First-principles data

Crystal  Space group  System  Method  Result
B-niobia  -  -  r²SCAN  largest eigenvalue of κ_lat (r2SCAN, phonon BTE, T = 300 K) 8.22 W/(m·K)
Re6IrB3  P63mc  (21-30) surface  r²SCAN  surface energy γ 3.24 J m-2